Computed values

CaTh2S4 in I-42d
functional: r²SCAN
E_form: -2.2 eV/atom

Hf2NbV6 in I4_1/amd, No. 141
functional: PBE
E_form: 0.0 eV/atom

SrCuVS3 in Cmcm
functional: r²SCAN
E_form: -1.4 eV/atom

BaThI6 in R-3, No. 148
functional: r²SCAN
E_form: -1.6 eV/atom

LaMnON in Pmmn, No. 59
functional: r²SCAN
E_form: -2.0 eV/atom

Rb2HgPdF6 in Fm-3m, No. 225
functional: r²SCAN
E_form: -2.1 eV/atom

GdHg2F8 in I-42m, No. 121
functional: r²SCAN
E_form: -2.4 eV/atom

Li2CuF5 in C2/c, No. 15
functional: r²SCAN
E_form: -2.4 eV/atom

Ba2NiUO6 in Fm-3m, No. 225
functional: r²SCAN
E_form: -2.9 eV/atom

ZrPtC in F-43m, No. 216
functional: r²SCAN
E_form: 0.4 eV/atom

Fe3Zn in Pm-3m, No. 221
functional: PBE
E_form: 0.0 eV/atom

Rb3Np4O13 in Cmcm, No. 63
functional: r²SCAN
E_form: -2.8 eV/atom